First-principles data

Calculations on Se on O's site in monoclinic ZrO2 in P21/c (on the O site with 3 Zr neighbours at a mean 2.09 Å, net spin 0 μB at charge +2 and 1 μB at charge +1, in a metastable form at charge +2) with HISS (remark: it has rearranged away from the named sites; one charge is never the lowest (negative U); such barriers missed their lab check, and real ones can be far lower) yield a Marcus capture barrier (electron capture at charge +2) of 0.06 eV.